ωB97X-D3(BJ) run on gaseous CH3SiH2SiH(CH3)CH3 finished: permanent electric dipole moment (μ) = 0.77 D
PBEsol ΔSCF on r²SCAN+rVV10 geometries run on Ru(0001), with a quarter layer of O in hcp hollows (2×2), N atom (in C2H6N; bonded to 2 C, and to 2 Ru of the surface) of the adsorbed product of the step Hf(NMe2)4 → Hf(NMe2)3* + NMe2*, coverage 0.99 per nm² (remark: its lab check passed, but had no case like this; the product may have lower forms) finished: BE(N 1s) relative to the Fermi edge with single-line experimental calibration = 398.82 eV
r²SCAN molecular dynamics run on pristine Pt(111), one impact of a neutral 4 eV Xe atom, 45° off-normal incidence, aimed along a line 0.97 Å from one top-layer Pt atom and 1.34 Å from another, substrate temperature 0 K (remark: not checked against measurements; one trajectory, not a mean) finished: KE of reflected Xe = 2.52 eV, final-to-initial energy ratio of scattered Xe = 63.0 %, θ_out of reflected Xe w.r.t. the surface normal = 52 degrees, total scattering angle of reflected Xe with respect to the incident beam direction = 83 degrees
a collision-limit estimate on ωB97M(2)//PBE0-D3(BJ) run on gas-phase reaction ZrCp2(NEt2)2 → ZrCp2(NEt2) + NEt2 (remark: not checked against measurements) finished: log₁₀ of the upper-bound high-pressure-limit rate coefficient in s⁻¹ at 200 °C = -10.4, log₁₀ of the upper-bound high-pressure-limit rate coefficient in s⁻¹ at 300 °C = -5.0, log₁₀ of the upper-bound high-pressure-limit rate coefficient in s⁻¹ at 400 °C = -1.1
HSE06 on r²SCAN geometries run on amorphous In-Ga-Zn oxide (In:Ga:Zn = 4:2:3), O atom (neighbours Zn at 1.97 Å (which has 4 O), Zn at 1.98 Å (4 O), In at 2.14 Å (5 O), In at 2.22 Å (5 O); 2.64 Å from the defect) at interstitial H (charge 0; as H on metal; nearest metals Zn at 1.7 Å, In at 2.4 Å, Zn at 3.0 Å, In at 3.2 Å and Zn at 3.2 Å) (remark: a learned potential made the glass; the structure isn't a minimum in HSE06; this form is never the stable one in HSE06) finished: oxygen-17 isotropic hyperfine coupling (HFC) = -19.0 MHz, principal ¹⁷O HFCC (smallest in magnitude) = -7.1 MHz, ¹⁷O HFC tensor principal value of intermediate magnitude = -7.4 MHz, principal value of A(¹⁷O) with the largest magnitude = -42.5 MHz
r²SCAN molecular dynamics run on bare Si(100), with buckled dimers (p(2×2)), recoil ejection of Si from the surface, kick 50° from the outward normal at a random open azimuth to the Si atom, which has 3 Si-Si bonds to the surface and is outermost, 1.18 nm² cell at 0 K, one trajectory after a recoil of 14.27 eV finished: local moment μ_Si (within atomic spheres, t = 100.7 fs) = 0.55 Bohr magnetons
HSE06 on r²SCAN geometries run on amorphous phase of In-Ga-Zn-O with 2:1:1 cation stoichiometry, O atom (bonded to 3 In and 1 Zn; to 1 In, 1 Ga and 1 Zn without the defect; 3.36 Å from the defect) at interstitial H (charge -1; as a hydroxyl; nearest metals Ga at 2.4 Å, Zn at 2.6 Å, Ga at 2.6 Å, Ga at 2.6 Å and In at 2.9 Å) (remark: such values missed their lab check; a learned potential made the glass; the structure isn't a minimum in HSE06; metals trap two of the electrons, and in HSE06 such forms are almost never as stable as charge +1; includes a lasting rearrangement of the glass) finished: ¹⁷O quadrupole coupling constant (C_Q) = -0.84 MHz
r²SCAN ΔSCF on r²SCAN+rVV10 geometries run on amorphous SiO2 with 4.1 OH per nm², O atom (in C3H9O3Si; bonded to C and Si; one of 2 alike) of the adsorbed product of the step O-H* + SiPh(OMe)3 → O-Si(OMe)3* + C6H6, coverage 0.69 per nm² (remark: its lab check passed, but had no case like this; one small patch, and a learned potential made the glass; the surface is metastable, as it has a lower form; the product may have lower forms) finished: O 1s binding energy (referenced to the vacuum level of the adsorbate-free surface, calibrated to one measured line) = 538.18 eV, ΔEB(O 1s) relative to the substrate line = -0.02 eV, initial-state O 1s chemical shift referenced to the substrate signal = -0.37 eV, final-state (screening) contribution to the O 1s binding energy shift from the substrate line = 0.35 eV
DFT-LDA run on 5-layer stack of BN in Ab Bc Cb Ac Cb stacking, stacking listed bottom to top, anions in uppercase (remark: not checked against measurements) finished: interlayer spacing between layers 1 and 2 from the bottom (nearest atomic planes) = 3.228 Å, interlayer spacing between layers 2 and 3 from the bottom (nearest atomic planes) = 3.260 Å, interlayer spacing between layers 3 and 4 from the bottom (nearest atomic planes) = 3.229 Å, interlayer spacing between layers 4 and 5 from the bottom (nearest atomic planes) = 3.224 Å
B2GP-PLYP-D3(BJ)//ωB97X-D3(BJ) run on gas-phase dissociative electron attachment e⁻ + AsMe2(SMe) → AsMe(SMe)⁻ + CH3 (remark: not checked against measurements) finished: thermochemical onset at 0 K = 1.40 eV
LAK run on Cu3Au-type VIr3, r²SCAN geometry finished: product of bulk resistivity and electron mean free path, ρ₀λ, for constant mean free path = 11.1 ×10⁻¹⁶ Ω m²
PBEsol ΔSCF on HSE06 geometries run on (001)Si/Si4O5N2 structure, Si atom (bonded to 1 O at 1.65 Å and 3 Si at 2.34 to 2.38 Å; 5.0 Å from the defect's centre; 2.3 Å into the Si from the interface) at interstitial H (charge 0; spin moment 1 μB; 0.4 Å into the Si from the interface) in a stack (remark: atoms' shifts narrowly missed their lab check; one small model of the interface; the mean of any spin-split line; the frozen core made Si's shifts 12% too large in test molecules) finished: XPS binding-energy shift of Si 2p from the same atom's defect-free value = -0.02 eV
LC-ωPBE-D3(BJ)/SMD//B3LYP-D4 run on NH3-induced Si–H bond breaking in the silicon model cluster SiH(SiH3)2–H in water, 3 additional explicit waters, etchant concentration 1 mol/L, direct mechanism with no adduct formation, alternative to the lowest-energy path located (remark: this method missed its lab check) finished: effective activation Gibbs energy at 25 °C (maximum rise above the lowest preceding minimum, reactants included) = 164.4 kJ/mol
B2GP-PLYP-D3(BJ)//ωB97X-D3(BJ) run on capture of a free electron by vapor-phase W(CO)3(NH3) with dissociation to W(CO)3⁻ + NH3 (remark: not checked against measurements) finished: thermochemical onset at 0 K = -0.16 eV
r²SCAN+rVV10 run on bare Mo(110), reaction MoO2Cl2 → MoO2Cl* + Cl* at a full inhibitor layer of methanethiol (bound by MeSH → CH3S* + ½ H2; 7.8 per nm²), 1.54 nm² cell (remark: not checked against measurements; an inhibitor lifts off the surface, over an unknown barrier; an unconfirmed saddle; includes a rearrangement of the surface; the inhibitors move aside, over an unknown barrier) finished: transition-state energy relative to the separated reactants = -0.23 eV
r²SCAN+rVV10 on r²SCAN geometries run on an extra Ga atom in organosilicate glass (SiCOH) with CH2 as a quarter of its bridges, charge +3, Fermi level at mid-gap, mean over cells' lowest sites (remark: not checked against measurements; the glass is a bond-switching model) finished: solution energy with bulk gallium as the reference state = 7.58 eV, solution energy with a gas-phase Ga atom as reference = 4.55 eV
B3LYP-D4/C-PCM run on the aqueous oxidation of the Si-Si bond of SiH2(OH)-Si(OH)3 (a cluster model of silicon) by HO2⁻, 3 further explicit waters, etchant at 1 mol/L, multistep oxidation (remark: this method missed its lab check) finished: free-energy increase ΔG at 25 °C between the two states identified by ωB97M-V as setting the barrier = 48.3 kJ/mol
optB86b-vdW run on a 5-layer stack of MoS2 in AbA BcB CaC AcA CbC stacking, sites lettered from the bottom, anions in capitals (remark: not checked against measurements) finished: VBM relative to the vacuum level above = -5.577 eV, E_CBM w.r.t. the vacuum above the top surface = -4.612 eV
HSE06-D3(BJ)//r²SCAN+rVV10 run on hydroxylated α-Al2O3 substrate, (0001) face, bridging OH site density 15.3 nm⁻², reaction O-H* + Ta(NMe2)5 → O-Ta(NMe2)4* + HNMe2 (first ligand exchange), 1.37 nm² surface cell (remark: r2SCAN+rVV10 missed its lab check on barriers) finished: activation barrier relative to the adsorbed state = 1.37 eV, transition-state energy relative to the separated reactants = 0.34 eV, reverse barrier from the adsorbed products = 0.11 eV
ωB97M-V//ωB97X-D3(BJ) run on gaseous YS⁺, cation of: yttrium monosulfide finished: spin multiplicity of the ground state = 1
r2SCAN meta-GGA run on Pd2Al3 (P-3m1), D513 structure, in tension along [0001], other stresses relaxed finished: separation of the palladium–aluminum neighbours most extended by the load at 0% applied tensile strain = 2.639 Å, separation of the palladium–aluminum neighbours most extended by the load at 1% applied tensile strain = 2.671 Å, separation of the palladium–aluminum neighbours most extended by the load at 2.5% applied tensile strain = 2.719 Å, separation of the palladium–aluminum neighbours most extended by the load at 5% applied tensile strain = 2.803 Å, separation of the palladium–aluminum neighbours most extended by the load at 7.5% applied tensile strain = 2.891 Å, separation of the palladium–aluminum neighbours most extended by the load at 10% applied tensile strain = 2.984 Å
DFT (PBEsol) run on AlN(0001), with NH2 on three in four of the top Al atoms and NH3 on the rest, band of the symmetric N-H stretch of weakly hydrogen-bonded NH2 bonded to Al (6 modes per cell), 1.0 nm² cell (remark: not checked against measurements; the slab has an unscreened polarization field) finished: integrated IR absorption intensity per cell, polarised along the surface normal = 0.2 km/mol
LAK on r²SCAN geometries run on non-crystalline InGaZnO4 formed by cooling at 270 kelvin per picosecond, Zn atom (bonded to 5 O; to 4 O without the defect; 2.45 Å from the defect) at interstitial H (charge -1; as a hydroxyl; nearest metals Zn at 2.4 Å, Zn at 2.4 Å, In at 2.5 Å, Ga at 2.6 Å and In at 2.6 Å) (remark: such values missed their lab check; a learned potential made the glass; metals trap two of the electrons, and in HSE06 such forms are almost never as stable as charge +1) finished: QCC C_Q for Zn-67 = -17.4 MHz
LAK run on ZrIr (Cmcm) (remark: not checked against measurements) finished: a-axis ρ₀λ figure of merit in the constant-mean-free-path approximation = 9.53 ×10⁻¹⁶ Ω m², ρ₀λ product along b (constant mean free path approximation) = 52.5 ×10⁻¹⁶ Ω m², c-axis ρ₀λ figure of merit in the constant-mean-free-path approximation = 21.1 ×10⁻¹⁶ Ω m², direction-averaged ρ₀λ product (constant mean free path approximation) = 17.5 ×10⁻¹⁶ Ω m²
r2SCAN meta-GGA run on wurtzite AlN doped with 50% Sc on the cation sites, (0001) film, +1% biaxial strain, one Al24Sc24N48 SQS (remark: not checked against measurements) finished: c-axis longitudinal speed of sound under open-circuit conditions = 7.93 km s⁻¹
DFT (PBEsol) run on the Ti vacancy on Si/Ti-terminated FeB-type TiSi(001), ideal cut, lowest-energy termination (remark: the same calculation in r2SCAN missed its lab check on pure metals' adatoms; this ideal face wouldn't be stable in equilibrium) finished: energy barrier to migration parallel to [010] = 1.76 eV, Q∥ (E_f + Em) for diffusion parallel to [010], stoichiometric crystal at 300 °C = 2.62 eV
HSE06 on r²SCAN geometries run on amorphous phase of In-Ga-Zn-O with 1:3:6 cation stoichiometry, Zn atom (bonded to 4 O; 3.54 Å from the defect) at an O vacancy (charge 0; the missing O was bonded to 1 Ga and 3 Zn; nearest metals Zn at 1.5 Å, Zn at 1.6 Å, Zn at 1.9 Å, Ga at 2.6 Å and Zn at 3.1 Å) (remark: such values missed their lab check; a learned potential made the glass; includes a lasting rearrangement of the glass) finished: QCC C_Q for Zn-67 = 16.0 MHz
HSE06 hybrid DFT run on 4H-silicon carbide (P6_3mc), Ni-for-C substitution, 4H structure, k site of the C sublattice, charge-neutral defect (remark: from a small supercell, whose images affect the defect strongly) finished: nickel–silicon distance for the 2 closest silicon neighbors = 2.04 Å, stretching force constant between nickel and each of its 2 nearest silicon atoms = 17.3 eV/Å², Ni–Si distance (3rd to 4th nearest Si atoms) = 2.12 Å, Ni–Si bond-stretching force constant k (3rd–4th closest Si atoms) = 11.5 eV/Å²
ωB97M-V//ωB97X-D3(BJ) run on MoO2I⁺ formation from gaseous MoO2I2⁺ by neutral loss of I (remark: not checked against measurements) finished: 0 K dissociation energy = 1.90 eV
r2SCAN meta-GGA run on Si on the Ni site at the (111) twin boundary in MnP-type NiSi, Ni site at 0.7 Å from the GB plane, 1 antisite/1.14 nm² (remark: not checked against measurements) finished: segregation energy E_seg (zero: solute substituting in bulk NiSi, negative: bound) = -1.32 eV
PBEsol on r²SCAN geometries run on gallium nitride (P6_3mc), I2 stacking fault on (0001), p-type, carrier concentration 10×10²⁰ cm⁻³ (remark: not checked against measurements) finished: planar fault energy = 43.2 mJ/m²
ωB97X-D3(BJ) run on gaseous ZrEtCl⁺, doublet, cation of: chloro(ethyl)zirconium finished: zero-point energy correction = 1.745 eV